Compound & Space group & Method & Remark & Magnetic moment [μ_B/atom] \\
\hline
HfTiO4 & P21212 & r2SCAN+rVV10 & - & 0.00 \\
Cs$_2$Mg$_3$SnP$_4$ & Cm & HSE06 & - & 0.00 \\
Sc$_6$GaSi$_2$ & Immm & r2SCAN & the magnetic order is undecided & 0.00 \\
Ta11Rh4 & P42/mnm & r2SCAN & - & 0.00 \\
ordered Mg$_{1.5}$Cd$_{1.5}$Ag & P$\bar{6}$2m & r2SCAN & - & 0.00 \\
Hg$_{24}$Zn$_7$MoSe$_{32}$ & C2 & r2SCAN+rVV10 & - & 0.00 \\
Na$_5$BaI$_7$ & Cmcm & r2SCAN+rVV10 & - & 0.00 \\
Zr$_3$Ni$_2$Zn$_9$ & Immm & r2SCAN & - & 0.00 \\
NaNb$_6$Te$_6$Se$_2$ & P$\bar{3}$ & r2SCAN+rVV10 & - & 0.00 \\
Cu$_8$HfSi$_3$S$_{12}$ & P1 & B3LYP & - & 0.00 \\
ordered LiTa$_{0.5}$Nb$_{0.5}$O$_3$ & R3 & r2SCAN & - & 0.00 \\
Cu$_2$FeSn$_3$S$_8$ & R$\bar{3}$m & r2SCAN+rVV10 & - & 0.00 \\
AlVO$_4$ & P$\bar{1}$ & HSE06 & - & 0.00 \\
CuPt-ordered Ga$_{0.5}$Al$_{0.5}$As & - & HSE06+D3 & - & 0.00 \\
KHf$_2$N$_3$ & Cmcm & r2SCAN & - & 0.00 \\
YCl & R$\bar{3}$m & r2SCAN & the magnetic order is undecided & 0.43 \\
ordered Cu$_2$Hg$_{0.6}$Cd$_{0.4}$SnS$_4$ & C2 & r2SCAN & - & 0.00 \\
Sr$_{24}$Sb$_8$(BTeO$_2$)(BO$_3$)$_7$ & Amm2 & r2SCANh & - & 0.00 \\
CsSCN & Pnma & r2SCAN+rVV10 & - & 0.00 \\
SrAu$_6$ & I4/mmm & r2SCAN & - & 0.00 \\
CuVO$_3$ & R3c & r2SCAN & - & 0.00 \\
CaLaGa$_3$OS$_6$ & P2$_1$ & r2SCAN & - & 0.00 \\
cotunnite-type PbF$_2$ & - & HSE06+D3 & - & 0.00 \\
Pd$_3$Bi & Pmma & r2SCAN+rVV10 & - & 0.00 \\